Computed values

H_i in a-Ga-Sn-Zn-O (Ga:Sn:Zn = 1:2:4) (site-averaged) was studied in HISS + transition-state theory with r²SCAN prefactors (remark: a learned potential made the glass; not checked against measurements; a larger cell would probably lower r2SCAN's barrier at some sites), where its log10 rate constant (s⁻¹) at 100 °C for transfer of H from metal to oxygen forming OH, lowest-barrier path, charge state -1 equals -0.6, its log10 rate constant (s⁻¹) at 250 °C for transfer of H from metal to oxygen forming OH, lowest-barrier path, charge state -1 equals 3.4 and its log10 rate constant (s⁻¹) at 400 °C for transfer of H from metal to oxygen forming OH, lowest-barrier path, charge state -1 equals 5.7.
interstitial O in amorphous In-Ga-Zn oxide (In:Ga:Zn = 1:4:1) (mean over sites) was studied in HSE06 + transition-state theory with r²SCAN prefactors (remark: a learned potential made the glass; not checked against measurements; it may sooner change its charge at most sites; a lower hop is often missed), where its log₁₀(k/s⁻¹) for lowest-barrier transfer of the O–O bond to a new O pair, q = 0, 100 °C equals -5.8, its log₁₀(k/s⁻¹) for lowest-barrier transfer of the O–O bond to a new O pair, q = 0, 250 °C equals -0.4 and its log₁₀(k/s⁻¹) for lowest-barrier transfer of the O–O bond to a new O pair, q = 0, 400 °C equals 2.6.
F interstitial in an amorphous In-Zn mixed oxide (In:Zn = 1:1 by moles of metal) (site-averaged) was studied in HISS + transition-state theory with r²SCAN prefactors (remark: a learned potential made the glass; not checked against measurements; a lower hop is often missed; one hop doesn't show how mobile it is; leaves out hops that are too fast for the theory, which lowers the mean), where its log10 of the F hopping rate in s⁻¹ over the lowest barrier, charge state -1, at 100 °C equals -2.1, its log10 of the F hopping rate in s⁻¹ over the lowest barrier, charge state -1, at 250 °C equals 2.1 and its log10 of the F hopping rate in s⁻¹ over the lowest barrier, charge state -1, at 400 °C equals 4.4.